compound  case  method  remark  result
fluorinated wurtzite ZnO(10-10), with 11.9 F per nm²  O atom (in C5H7O2; bonded to C, and to 2 Zn of the surface) of reacted acetylacetone (enol) (split into C5H7O2 (on Zn) and H (on O)), coverage 0.75 per nm²  r²SCAN+rVV10  the surface is metastable, as it has a lower form; other products may be lower  O-C bond distance 1.29 Å; shortest O–Zn bond length to the surface 2.08 Å; d_max(O–Zn_surf) 2.13 Å; vertical offset Δz from the highest non-H atom of the pre-adsorption surface -0.7 Å
pristine Ta(110)  O atom (in C5MoO5; bonded to C; one of 2 alike) of the adsorbed product of the step Mo(CO)6 → Mo(CO)5* + CO*, at a coverage of 0.81/nm²  r²SCAN+rVV10  the product may have lower forms  O-C bond distance 1.15 Å; vertical offset Δz from the highest non-H atom of the pre-adsorption surface 4.4 Å
bare θ-TaN(0001), ending in Ta  O atom (in C6MoO6; bonded to C, and to 3 Ta of the surface; one of 2 alike) of reacted Mo(CO)6 (split into C5MoO5 (on Ta) and CO (on Ta)), at a coverage of 1.12/nm²  r²SCAN+rVV10  the surface is metastable, as it has a lower form; other products may be lower  O-C bond distance 1.45 Å; shortest O–Ta bond length to the surface 2.15 Å; d_max(O–Ta_surf) 2.31 Å; vertical offset Δz from the highest non-H atom of the pre-adsorption surface 1.4 Å